| compound | space group | method | remark | result | experimental value |
|---|---|---|---|---|---|
| tetragonal SrNb₅O₈ | P4/m | r2SCAN | may be too low, without LO-TO splitting | maximum phonon wavenumber 675 cm⁻¹ | - |
| C15 HfZn₂ | - | r2SCAN | - | maximum phonon wavenumber 279 cm⁻¹; average phonon frequency 140 cm⁻¹; Debye temp. (from avg. phonon frequency) 269 K; max. phononic bandgap width 0 cm⁻¹; energy of zero-point lattice vibrations 26.1 meV per atom; specific heat at constant volume at 298 K 0.232 J/(g K) | Debye temperature 289 K (cubic Laves, MgCu2 type, calorimetric, low-temperature heat capacity) |
| BaZrF6 | P21/c | r2SCAN | - | maximum phonon wavenumber 586 cm⁻¹; highest zone-center longitudinal optical phonon frequency 586 cm⁻¹; average phonon frequency 262 cm⁻¹; Debye temp. (from avg. phonon frequency) 504 K; max. phononic bandgap width 15 cm⁻¹; energy of zero-point lattice vibrations 48.8 meV per atom | - |
| monoclinic barium orthosilicate (Ba₂SiO₄) | P2₁/m | r2SCAN | - | maximum phonon wavenumber 955 cm⁻¹; highest zone-center longitudinal optical phonon frequency 955 cm⁻¹; average phonon frequency 352 cm⁻¹; Debye temp. (from avg. phonon frequency) 675 K; max. phononic bandgap width 261 cm⁻¹; energy of zero-point lattice vibrations 65.5 meV per atom | - |